Computed values

| Formula | Symmetry | System | Theory | Remark | Result |
|---|---|---|---|---|---|
| diamond-cubic germanium | - | Sb on a lattice site, substitution level 1/32 | GFN1-xTB (tight binding) | - | density of states within about 0.4 eV of the Fermi level 0.127 states/eV per atom |
| Hf<sub>6</sub>Al<sub>2</sub>CN | C2/m, #12 | neutral missing Al atom, supercell size: 30 atoms | PBE | - | density of states within about 0.4 eV of the Fermi level 0.598 states/eV per atom |
| rock-salt cadmium(II) selenide | - | neutral interstitial H atom, supercell size: 32 atoms | PBE | - | density of states within about 0.4 eV of the Fermi level 0.075 states/eV per atom |
| SnSi<sub>3</sub>Ge<sub>4</sub> | P3m1, #156 | - | GFN1-xTB (tight binding) | - | density of states within about 0.4 eV of the Fermi level 0.102 states/eV per atom |
| CoAu3 | Pm-3m | - | PBEsol | not the ground state | density of states within about 0.4 eV of the Fermi level 1.283 states/eV per atom; spin polarisation near the Fermi level -74.78 %; largest spin moment on one atom 1.633 μB; energy of mixing from Au and Co in the Fm-3m structure 240.5 meV/atom |
| KFe<sub>2</sub>As<sub>2</sub> | I4/mmm, #139 | neutral missing Fe atom, supercell size: 25 atoms | PBEsol | - | density of states within about 0.4 eV of the Fermi level 0.707 states/eV per atom; spin polarisation near the Fermi level -32.69 %; net spin moment of the cell 4.085 μB; largest spin moment on one atom 1.385 μB |
| fcc aluminium | - | Ga on a lattice site, substitution level 1/27 | PBE | - | density of states within about 0.4 eV of the Fermi level 0.413 states/eV per atom |
| Ti<sub>2</sub>GaAl | Cmmm, #65 | neutral missing Al atom, supercell size: 32 atoms | PBE | - | density of states within about 0.4 eV of the Fermi level 0.878 states/eV per atom |
| Mo<sub>12</sub>IrRhNi<sub>2</sub> | Fm-3, #202 | - | vdW-DF-cx | - | density of states within about 0.4 eV of the Fermi level 1.111 states/eV per atom; energy of mixing from Mo6IrNi and Mo6RhNi in the Pm-3 structure -0.717 meV/atom |
| iron triiodide | P-31m, #162 | neutral interstitial C atom, supercell size: 24 atoms | rev-vdW-DF2 | - | density of states within about 0.4 eV of the Fermi level 0.962 states/eV per atom; spin polarisation near the Fermi level -34.78 %; net spin moment of the cell 13.73 μB; largest spin moment on one atom 3.286 μB |
| VW2N3 | R32 | neutral W-on-V antisite, 24-atom cell | RPBE | - | density of states within about 0.4 eV of the Fermi level 0.500 states/eV per atom |
| PdTaNbS<sub>6</sub> | - | ultrathin sheet | PBE | - | density of states within about 0.4 eV of the Fermi level 0.146 states/eV per atom |
| L12 LuGa<sub>3</sub> | - | Ta incorporated on the Lu sublattice, 12.5% Ta doping | PBEsol | doubtful: the k-mesh, or the interpolation on it, may be too coarse | density of states within about 0.4 eV of the Fermi level 0.297 states/eV per atom |
| Zr<sub>3</sub>Fe<sub>4</sub>Sb<sub>2</sub> | P31m, #157 | neutral antisite Zr on the Fe sublattice (9-fold site), supercell size: 27 atoms | PBEsol | - | density of states within about 0.4 eV of the Fermi level 0.895 states/eV per atom; spin polarisation near the Fermi level -5.56 %; net spin moment of the cell 1.092 μB; largest spin moment on one atom 0.773 μB |
| TiSi | Cmmm | Ta substituting for Ti, 1 in 16 | PBEsol | - | density of states within about 0.4 eV of the Fermi level 0.589 states/eV per atom |
| Hf<sub>4</sub>WC<sub>5</sub> | R-3m, #166 | neutral missing Hf atom (site 2 of 2), supercell size: 30 atoms | PBE | - | density of states within about 0.4 eV of the Fermi level 0.373 states/eV per atom |